First-principles data

## InTi3S6 (P-3m1, No. 164), O_{S} (site 1 of 3), 1 in 24
PBEsol+DMFT results
largest lasting moment of a d shell in the paramagnet: 0.159 μB
largest instantaneous moment of a d shell: 1.496 μB